DFT results

Mo(HBr)(NH2)Br* → Mo(NH2)Br* + HBr* on the Mo/N-terminated β-Mo2N(001) surface by rev-vdW-DF2 -> molybdenum-bromine distance in the activated complex (bond being broken) 3.29 Å, magnitude of the TS imaginary frequency with the slab atoms held fixed 41 1/cm, net adsorbate charge at the transition state from Bader analysis -0.54 e, ΔZPE‡ (forward) -0.02 eV